{"compound": "tetragonal Fe7Ni", "space_group": "I4/mmm", "system": "neutral v_Ni center, supercell of 32 atoms, under iron-rich conditions", "method": "MACE-MPA-0 (machine-learned potential)", "E_form [eV]": 2.2}
{"compound": "tetragonal La2Ir4Sn3Sb", "space_group": "P-4m2", "system": "neutral v_Sn center (4-fold site), 30-atom supercell, referenced to the pure elements", "method": "DFT (PBEsol)", "E_form [eV]": 2.4}
{"compound": "Zr4FeGa", "space_group": "P4/mcc", "system": "neutral C interstitial, 24-atom cell, from the pure elements", "method": "MACE-MPA-0 (machine-learned potential)", "E_form [eV]": -0.5}
{"compound": "hexagonal Ta2NbN3", "space_group": "P63/mmc", "system": "neutral v_Nb center, 48-atom supercell, referenced to the pure elements", "method": "HSE06 hybrid DFT", "remark": "doubtful: it includes the strain energy of another functional's geometry", "E_form [eV]": 3.3}
{"compound": "hexagonal Au3Ag", "space_group": "P63/mmc", "system": "neutral v_Au center, supercell of 24 atoms, under silver-rich conditions", "method": "r2SCAN meta-GGA", "E_form [eV]": 0.7}
{"compound": "PtSbAs", "space_group": "P213", "system": "neutral As-on-Pt antisite, 48-atom cell, from the pure elements", "method": "r2SCAN meta-GGA", "E_form [eV]": 2.9}
{"compound": "trigonal HfTi2SnS8", "space_group": "P3m1", "system": "neutral v_S center (site 6 of 8), 36-atom supercell, referenced to the pure elements", "method": "rVV10", "E_form [eV]": 1.8}
{"compound": "triclinic Hf8C3N3", "space_group": "P-1", "system": "neutral v_Hf center (site 2 of 5), 28-atom supercell, referenced to the pure elements", "method": "DFT (PBEsol)", "E_form [eV]": 3.7}